Computed values

DFT (PBEsol) gives B2 NiAl a transverse acoustic velocity v<sub>T</sub> in polycrystalline form of 3.613 km s⁻¹ and an elastic-constant Debye temperature T<sub>D</sub> of 528.8 K.

PET-OMAD-S (machine-learned potential) predicts that Sc<sub>2</sub>AgRh in P4/mmm has a transverse acoustic velocity v<sub>T</sub> in polycrystalline form of 2.420 km s⁻¹ and an elastic-constant Debye temperature T<sub>D</sub> of 311.2 K.

DFT (PBE) predicts that Hf<sub>3</sub>NbC<sub>4</sub> in Pm-3m has a transverse acoustic velocity v<sub>T</sub> in polycrystalline form of 4.140 km s⁻¹ and an elastic-constant Debye temperature T<sub>D</sub> of 590.5 K.

PBE+D3(BJ) predicts that GaBP2 in R3m has a transverse acoustic velocity v<sub>T</sub> in polycrystalline form of 4.627 km s⁻¹ and an elastic-constant Debye temperature T<sub>D</sub> of 608.4 K.

DFT (PBEsol) predicts that fluorite-type ScH<sub>2</sub> in Fm-3m (remark: doubtful) has a transverse acoustic velocity v<sub>T</sub> in polycrystalline form of 4.859 km s⁻¹ and an elastic-constant Debye temperature T<sub>D</sub> of 775.4 K.

SevenNet-0 (machine-learned potential) gives SrLaBi in Imm2 a transverse acoustic velocity v<sub>T</sub> in polycrystalline form of 1.326 km s⁻¹ and an elastic-constant Debye temperature T<sub>D</sub> of 133.1 K.

PET-OMAD-S (machine-learned potential) gives Y<sub>2</sub>TlAg in Fm-3m a transverse acoustic velocity v<sub>T</sub> in polycrystalline form of 1.781 km s⁻¹ and an elastic-constant Debye temperature T<sub>D</sub> of 204.2 K.

PET-OMAD-S (machine-learned potential) gives Sr3Ga3Si2GeH3 in R3 a transverse acoustic velocity v<sub>T</sub> in polycrystalline form of 2.822 km s⁻¹ and an elastic-constant Debye temperature T<sub>D</sub> of 353.0 K.